r2SCAN+D3(BJ) predicts that ordered RuP0.5Sb0.5 (Pmn2_1, #31) has a density of states within about 0.4 eV of the Fermi level of 0.522 states/eV per atom.
PBEsol gives NbCoPb (F-43m, #216) an electron effective mass of 1.33 m_e.
r2SCAN predicts that the point defect La_{Zr} in ZrSiC2 (P6_3mc, #186) (site fraction 1/8) has a substitution energy of 3.00 eV.
rVV10 predicts that the neutral point defect He_{i} in monoclinic MoTe2 (24 atoms per supercell) has a density of states within about 0.4 eV of the Fermi level of 0.374 states/eV per atom.